| crystal | space group | case | functional | remark | result |
|---|---|---|---|---|---|
| AgCuCdGeSe$_4$ | I$\bar{4}$, No. 82 | holes | HSE06+SOC | - | Seebeck coefficient at 300 K (doping 1e+18 per cm³) 480 μV/K; Seebeck coefficient at 300 K (doping 1e+19 per cm³) 291 μV/K; Seebeck coefficient at 300 K (doping 1e+20 per cm³) 135 μV/K; Seebeck coefficient at 300 K (doping 1e+21 per cm³) 55 μV/K |
| Ag$_2$BeGeS$_4$ | I$\bar{4}$, No. 82 | holes | r2SCAN+SOC | - | Seebeck coefficient at 300 K (doping 1e+18 per cm³) 721 μV/K; Seebeck coefficient at 300 K (doping 1e+19 per cm³) 523 μV/K; Seebeck coefficient at 300 K (doping 1e+20 per cm³) 329 μV/K; Seebeck coefficient at 300 K (doping 1e+21 per cm³) 152 μV/K |
| beta-NaVO$_3$ | - | electrons | HSE06+SOC | The electrons are so heavy that they may hop rather than move in bands, which the calculation assumes | Seebeck coefficient at 300 K (doping 1e+18 per cm³) -782 μV/K; Seebeck coefficient at 300 K (doping 1e+19 per cm³) -583 μV/K; Seebeck coefficient at 300 K (doping 1e+20 per cm³) -386 μV/K; Seebeck coefficient at 300 K (doping 1e+21 per cm³) -200 μV/K |
| MgSnTeO$_6$ | P321, No. 150 | electrons | HSE06+SOC | - | Seebeck coefficient at 300 K (doping 1e+18 per cm³) -354 μV/K; Seebeck coefficient at 300 K (doping 1e+19 per cm³) -169 μV/K; Seebeck coefficient at 300 K (doping 1e+20 per cm³) -48 μV/K |
| Tl$_3$NbS$_4$ | I$\bar{4}$3m, No. 217 | electrons | r2SCAN+SOC | - | Seebeck coefficient at 300 K (doping 1e+18 per cm³) -488 μV/K; Seebeck coefficient at 300 K (doping 1e+19 per cm³) -294 μV/K; Seebeck coefficient at 300 K (doping 1e+20 per cm³) -124 μV/K; Seebeck coefficient at 300 K (doping 1e+21 per cm³) -67 μV/K |
| KNiIO$_6$ | P312, No. 149 | holes | r2SCAN+SOC | The holes are so heavy that they may hop rather than move in bands, which the calculation assumes | Seebeck coefficient at 300 K (doping 1e+18 per cm³) 721 μV/K; Seebeck coefficient at 300 K (doping 1e+19 per cm³) 523 μV/K; Seebeck coefficient at 300 K (doping 1e+20 per cm³) 328 μV/K; Seebeck coefficient at 300 K (doping 1e+21 per cm³) 149 μV/K |
| Tc$_2$P$_3$ | C2/m, No. 12 | electrons | HSE06+SOC | - | Seebeck coefficient at 300 K (doping 1e+18 per cm³) 2 μV/K; Seebeck coefficient at 300 K (doping 1e+19 per cm³) 2 μV/K; Seebeck coefficient at 300 K (doping 1e+20 per cm³) 2 μV/K; Seebeck coefficient at 300 K (doping 1e+21 per cm³) 3 μV/K |
| Sr2OTe | P4/nmm | electrons | r2SCAN+SOC | - | Seebeck coefficient at 300 K (doping 1e+18 per cm³) -385 μV/K; Seebeck coefficient at 300 K (doping 1e+19 per cm³) -196 μV/K; Seebeck coefficient at 300 K (doping 1e+20 per cm³) -61 μV/K |
| In$_2$SnS | I$\bar{4}$2d, No. 122 | holes | HSE06+SOC | - | Seebeck coefficient at 300 K (doping 1e+18 per cm³) 547 μV/K; Seebeck coefficient at 300 K (doping 1e+19 per cm³) 373 μV/K; Seebeck coefficient at 300 K (doping 1e+20 per cm³) 188 μV/K; Seebeck coefficient at 300 K (doping 1e+21 per cm³) 73 μV/K |
| SrWN$_3$ | P1, No. 1 | electrons | HSE06+SOC | - | Seebeck coefficient at 300 K (doping 1e+18 per cm³) -588 μV/K; Seebeck coefficient at 300 K (doping 1e+19 per cm³) -391 μV/K; Seebeck coefficient at 300 K (doping 1e+20 per cm³) -203 μV/K; Seebeck coefficient at 300 K (doping 1e+21 per cm³) -59 μV/K |
| SrAg$_2$Te$_2$ | P$\bar{3}$m1, No. 164 | holes | r2SCAN+SOC | - | Seebeck coefficient at 300 K (doping 1e+18 per cm³) 374 μV/K; Seebeck coefficient at 300 K (doping 1e+19 per cm³) 203 μV/K; Seebeck coefficient at 300 K (doping 1e+20 per cm³) 107 μV/K; Seebeck coefficient at 300 K (doping 1e+21 per cm³) 30 μV/K |
| K2ZnBr4 | P21/m | electrons | r2SCAN+SOC | - | Seebeck coefficient at 300 K (doping 1e+18 per cm³) -376 μV/K; Seebeck coefficient at 300 K (doping 1e+19 per cm³) -188 μV/K; Seebeck coefficient at 300 K (doping 1e+20 per cm³) -57 μV/K |
| AgP15 | P-1 | holes | HSE06+SOC | - | Seebeck coefficient at 300 K (doping 1e+18 per cm³) 570 μV/K; Seebeck coefficient at 300 K (doping 1e+19 per cm³) 374 μV/K; Seebeck coefficient at 300 K (doping 1e+20 per cm³) 192 μV/K; Seebeck coefficient at 300 K (doping 1e+21 per cm³) 40 μV/K |
| Ba2AuSb | Fm-3m | holes | r2SCAN+SOC | The undoped crystal's own electrons and holes change the coefficient by 10 μV/K or more up to 10¹⁹ per cm³ at 900 K, and the second set's often at heavier doping and lower temperature too. Those values hang on the gap, and on giving electrons and holes the same relaxation time. r2SCAN usually makes a gap too narrow. HSE06 gives these bands a gap of 0.90 eV | Seebeck coefficient at 300 K (doping 1e+18 per cm³) 524 μV/K; Seebeck coefficient at 300 K (doping 1e+19 per cm³) 328 μV/K; Seebeck coefficient at 300 K (doping 1e+20 per cm³) 150 μV/K; Seebeck coefficient at 300 K (doping 1e+21 per cm³) 66 μV/K |
| Ba$_3$Si$_2$B$_6$O$_{16}$ | P$\bar{1}$, No. 2 | holes | HSE06+SOC | The holes are so heavy that they may hop rather than move in bands, which the calculation assumes | Seebeck coefficient at 300 K (doping 1e+18 per cm³) 754 μV/K; Seebeck coefficient at 300 K (doping 1e+19 per cm³) 556 μV/K; Seebeck coefficient at 300 K (doping 1e+20 per cm³) 358 μV/K; Seebeck coefficient at 300 K (doping 1e+21 per cm³) 169 μV/K |
| AuSbO$_3$ | C2/m, No. 12 | holes | HSE06+SOC | - | Seebeck coefficient at 300 K (doping 1e+18 per cm³) 490 μV/K; Seebeck coefficient at 300 K (doping 1e+19 per cm³) 294 μV/K; Seebeck coefficient at 300 K (doping 1e+20 per cm³) 122 μV/K; Seebeck coefficient at 300 K (doping 1e+21 per cm³) 33 μV/K |